rutile SnO$_2$ (space group P4$_2$/mnm), substitutional W on the Sn site, charge +1, spin 1/2, about D2h symmetry, nucleus: Sn with 6 O at 2.05 to 2.10 Å, 3.22 Å from the atom with the most spin, mean of 2 alike | r2SCAN on HSE06 geometries (remark: sensitive to the k-mesh; the isotropic part lacks core polarization) | isotropic component of the tin-119 hyperfine tensor -1611 MHz | anisotropic part (A∥ − a)/2 of the ¹¹⁹Sn hyperfine interaction -16.6 MHz